Calculated properties

Compound, Symmetry, System, Method, Remark, Result
TiSi, Pnma, "dissolved V, rich limits set by the pure elements or spontaneous vacancies, ignoring other compounds", RPBE on r2SCAN geometries, the same calculation in r2SCAN missed its lab check, "activation energy for Ti-vacancy-mediated diffusion at equilibrium under Ti-rich conditions, referenced to the most stable site 6.14 eV; activation energy for Ti-vacancy-mediated diffusion at equilibrium under Si-rich conditions, referenced to the most stable site 4.66 eV"
TiN, #225, "Ca solute, rich limits set by the pure elements or spontaneous vacancies, ignoring other compounds", optB86b-vdW on r2SCAN geometries, the same calculation in r2SCAN missed its lab check, "activation energy for Ti-vacancy-mediated diffusion at equilibrium under Ti-rich conditions, referenced to the most stable site 6.23 eV; activation energy for Ti-vacancy-mediated diffusion at equilibrium under N-rich conditions, referenced to the most stable site 3.71 eV"